First-principles data

When CuLaPbSe3 (Pnma, #62) (temperature: 300) is calculated with Boltzmann equation in r2SCAN, the mean relative spectral width of the phonon modes at 300 K from Boltzmann transport theory at the r²SCAN level is 15.51 %. When BeRuGe (I4mm, #107) (temperature: 300) is calculated with Boltzmann equation in r2SCAN, the mean relative spectral width of the phonon modes at 300 K from Boltzmann transport theory at the r²SCAN level is 0.61 % and the proportion of κL due to wave-like phonon tunnelling at 300 K (Boltzmann equation, r2SCAN) is 0.24 %. When KTlIn2TeSe3 (C2/c) is calculated with Boltzmann equation in r2SCAN+rVV10, the mean relative spectral width of the phonon modes at 300 K from Boltzmann transport theory at the r²SCAN level is 29.90 %. When vanadium(II) sulfide (VS) (P6_3/mmc, #194) (temperature: 300) is calculated with Boltzmann equation in r2SCAN+rVV10, the mean relative spectral width of the phonon modes at 300 K from Boltzmann transport theory at the r²SCAN level is 0.80 % and the proportion of κL due to wave-like phonon tunnelling at 300 K (Boltzmann equation, r2SCAN) is 0.00 %. We ran Boltzmann equation in r2SCAN on Pb2GeO6 (P4_2/mnm, #136) (temperature: 300, grain: 50) and found that its mean relative spectral width of the phonon modes at 300 K from Boltzmann transport theory at the r²SCAN level is 1.89 % and its proportion of κL due to wave-like phonon tunnelling at 300 K (Boltzmann equation, r2SCAN) is 4.49 %. When Al6Ni5O14 (Pmma, #51) (temperature: 300) is calculated with Boltzmann equation in r2SCAN, the mean relative spectral width of the phonon modes at 300 K from Boltzmann transport theory at the r²SCAN level is 0.98 % and the proportion of κL due to wave-like phonon tunnelling at 300 K (Boltzmann equation, r2SCAN) is 4.89 %. We ran Boltzmann equation in r2SCAN on BeH2 (P42/mnm) (temperature: 300) and found that its mean relative spectral width of the phonon modes at 300 K from Boltzmann transport theory at the r²SCAN level is 32.31 %. When V2HfMg6O10 (P2_1/m, #11) (temperature: 300) is calculated with Boltzmann equation in r2SCAN, the mean relative spectral width of the phonon modes at 300 K from Boltzmann transport theory at the r²SCAN level is 0.97 % and the proportion of κL due to wave-like phonon tunnelling at 300 K (Boltzmann equation, r2SCAN) is 11.03 %. When IrY2O6 (P2_1/c, #14) (temperature: 300, grain: 50) is calculated with Boltzmann equation in r2SCAN, the mean relative spectral width of the phonon modes at 300 K from Boltzmann transport theory at the r²SCAN level is 2.71 % and the proportion of κL due to wave-like phonon tunnelling at 300 K (Boltzmann equation, r2SCAN) is 8.73 %. When InBa11Sb3As6 (Iba2, #45) (temperature: 300) is calculated with Boltzmann equation in r2SCAN, the mean relative spectral width of the phonon modes at 300 K from Boltzmann transport theory at the r²SCAN level is 7.16 % and the proportion of κL due to wave-like phonon tunnelling at 300 K (Boltzmann equation, r2SCAN) is 68.57 %. We ran Boltzmann equation in r2SCAN on tetragonal trizinc diphosphide (temperature: 300) and found that its mean relative spectral width of the phonon modes at 300 K from Boltzmann transport theory at the r²SCAN level is 9.95 %. When W7AlLiSi13N28 (R3, #146) (temperature: 300) is calculated with Boltzmann equation in r2SCAN, the mean relative spectral width of the phonon modes at 300 K from Boltzmann transport theory at the r²SCAN level is 0.45 %. When InPbSeI (Pmn2_1, #31) is calculated with Boltzmann equation in r2SCAN+rVV10, the mean relative spectral width of the phonon modes at 300 K from Boltzmann transport theory at the r²SCAN level is 11.20 %. We ran Boltzmann equation in r2SCAN on CrInS3 (R-3, #148) (temperature: 300) and found that its mean relative spectral width of the phonon modes at 300 K from Boltzmann transport theory at the r²SCAN level is 1.47 % and its proportion of κL due to wave-like phonon tunnelling at 300 K (Boltzmann equation, r2SCAN) is 3.04 %. When Cu2PbSiS4 (P3_121, #152) (temperature: 300) is calculated with Boltzmann equation in r2SCAN, the mean relative spectral width of the phonon modes at 300 K from Boltzmann transport theory at the r²SCAN level is 10.77 %. When CoZn7Te8 (Pmm2, #25) is calculated with Boltzmann equation in r2SCAN+rVV10, the mean relative spectral width of the phonon modes at 300 K from Boltzmann transport theory at the r²SCAN level is 0.98 %. We ran Boltzmann equation in r2SCAN on orthorhombic perovskite lanthanum chromium oxide (temperature: 300) and found that its mean relative spectral width of the phonon modes at 300 K from Boltzmann transport theory at the r²SCAN level is 2.00 % and its proportion of κL due to wave-like phonon tunnelling at 300 K (Boltzmann equation, r2SCAN) is 7.00 %. When ordered Ge0.125Si0.875O2 (P3_121, #152) is calculated with Boltzmann equation in r2SCAN, the mean relative spectral width of the phonon modes at 300 K from Boltzmann transport theory at the r²SCAN level is 1.70 % and the isotropic average of the lattice thermal conductivity tensor at 300 K (Boltzmann transport, r2SCAN meta-GGA) is 3.63 W m⁻¹ K⁻¹. When ZnCdAsI (Pna2_1, #33) (temperature: 300) is calculated with Boltzmann equation in r2SCAN+rVV10, the mean relative spectral width of the phonon modes at 300 K from Boltzmann transport theory at the r²SCAN level is 8.70 %. When rock-salt barium monoxide (temperature: 300) is calculated with Boltzmann equation in r2SCAN, the mean relative spectral width of the phonon modes at 300 K from Boltzmann transport theory at the r²SCAN level is 9.85 %. When AgTlGeTe3 (P4/mcc, #124) (temperature: 300) is calculated with Boltzmann equation in r2SCAN, the mean relative spectral width of the phonon modes at 300 K from Boltzmann transport theory at the r²SCAN level is 20.03 %. When vaterite calcium carbonate (C2 model) (temperature: 300) is calculated with Boltzmann equation in r2SCAN, the mean relative spectral width of the phonon modes at 300 K from Boltzmann transport theory at the r²SCAN level is 16.90 %. When Ba2Te7O16 (C2, #5) (temperature: 300) is calculated with Boltzmann equation in r2SCAN, the mean relative spectral width of the phonon modes at 300 K from Boltzmann transport theory at the r²SCAN level is 18.75 %. We ran Boltzmann equation in r2SCAN+rVV10 on ordered ZrRu2Sn0.5Ge0.5 (P4/mmm, #123) (temperature: 300) and found that its mean relative spectral width of the phonon modes at 300 K from Boltzmann transport theory at the r²SCAN level is 0.30 % and its proportion of κL due to wave-like phonon tunnelling at 300 K (Boltzmann equation, r2SCAN) is 1.22 %.